r2SCAN gives a Ga atom (with a share of the trapped electrons; neighbours O at 1.90, 1.93 and 1.94 Å; nearest metal Zn at 2.49 Å; 3.8 Å from the defect) at an O vacancy (charge 0; the missing O was bonded to 2 Ga and 1 Zn; nearest metals Ga at 2.3 Å, Zn at 2.7 Å, Ga at 3.1 Å, Ga at 3.2 Å and Zn at 3.5 Å) in InGaZnO₄ in the amorphous state (remark: not checked against measurements; a learned potential made the glass; includes a lasting rearrangement of the glass; with the core hole its sign may differ) a Ga 1s binding energy shift without final-state effects, relative to the Ga average in the defect-free film of -0.23 eV and an initial-state gallium 1s core-electron binding energy minus that of the same atom without the defect of -0.17 eV. r2SCAN predicts that a Ga atom (bonded to 5 O; 3.72 Å from the defect) at interstitial H (charge -1; as H on metal; nearest metals Ga at 1.5 Å, Ga at 2.9 Å, Ga at 2.9 Å, Ga at 3.0 Å and Ga at 3.0 Å) in Ga₂O₃ in the amorphous state (remark: not checked against measurements; a learned potential made the glass; usually not the lowest form at this charge; includes a lasting rearrangement of the glass; without the cell's charged background, about 0.2 eV higher per unit of positive charge; with the core hole its sign may differ) has a Ga 1s binding energy shift without final-state effects, relative to the Ga average in the defect-free film of 0.41 eV and an initial-state gallium 1s core-electron binding energy minus that of the same atom without the defect of 0.09 eV.